Calculated properties

We ran DFT-r2SCAN on the (100) surface of La2Rh2In (P4/mbm) (3.8 Å film) and found that its D(E) averaged from about 0.2 eV below to about 0.2 eV above EF is 0.685 states/eV per atom.
We ran HSEsol on rhombohedral NiLiH3 (R-3m, #166) and found that its theoretical band gap is 0.00 eV.
When CoNi4Cu3 (P3m1) is calculated with DFT-r2SCAN, the enthalpy of formation is 0.05 eV per atom.
We ran BLYP on trigonal NiMnSe2(10-10) (P-3m1, #164) (6.3 Å film) (remark: doubtful) and found that its WF is 4.74 eV.
When tetragonal Rh4Sc5La(110) (P4/mmm, #123) (9.1 Å film) is calculated with PET-OMat-S (machine-learned potential), the surface formation energy is 1.18 J/m^2.
We ran vdW-DF-cx on orthorhombic Al3CuRu2(010) (Cmmm, #65) (6.2 Å film) and found that its WF is 4.70 eV.
When monoclinic Al2Sc2GaN5 (C2/m, #12) is calculated with DFT-r2SCAN, the average electron effective mass is 0.45 m_0.
We ran MACE-MPA-0 (machine-learned potential) on monoclinic Cu4SiGeSe6 (Cm, #8) and found that its enthalpy of formation is -0.27 eV per atom.